Simulation summary

When the (001) surface of Ta3Pd2 in I4/mmm is calculated with PBEsol, the surface energy is 1.96 J/m2.
When the RhYO3 (001) surface in Pnma is calculated with PBEsol, the surface energy is 1.76 J/m2.
We ran r2SCAN on the LuGe2 (130) surface in Cmcm and found that its surface energy is 1.06 J/m2.
We ran r2SCAN on the (210) surface of CaSmGa in Pnma and found that its surface energy is 0.93 J/m2.
We ran r2SCAN on the WNbB (150) surface in Cmcm and found that its surface energy is 3.44 J/m2.
When the SnLuO (103) surface in P4/nmm is calculated with r2SCAN, the surface energy is 1.03 J/m2.
When the (110) surface of NiGaAlO4 in Imma is calculated with r2SCAN, the surface energy is 1.72 J/m2.
When the AlCu3 (110) surface in P4/nmm is calculated with r2SCAN, the surface energy is 1.28 J/m2.
We ran r2SCAN on the (210) surface of Mg2TiO4 in P4122 and found that its surface energy is 1.50 J/m2.
When the Ca3NCl3 (10-3) surface in P2_1/m is calculated with r2SCAN, the surface energy is 0.26 J/m2.
We ran r2SCAN on the D019 InTi3 (0001) surface and found that its surface energy is 1.86 J/m2.
We ran r2SCAN on the (201) surface of Ca3V2O8 in C2/m and found that its surface energy is 0.71 J/m2.